Compound  Symmetry  System  Theory  Result
NbW2S6  -  sheet, +2% biaxial strain in its plane  DFT-PBEsol  N(E) within ~0.2 eV of EF 0.294 states/eV per atom; energy relative to the unstrained structure 11.31 meV/atom; average in-plane stress (tensile positive) 3.086 N/m
cerium nitride CeN2  Fm-3m  under an applied pressure of 6 GPa  r²SCAN+SOC  N(E) within ~0.2 eV of EF 0.852 states/eV per atom; average Fermi velocity 3.359 10⁵ m/s
alpha-cristobalite-like CO2  -  -  HSE06@PBE  calculated bandgap energy 9.02 eV
Ti3Si3N8  P-6  -  DFT-PBE  directionally averaged hole effective mass (harmonic mean) 1.795 m_0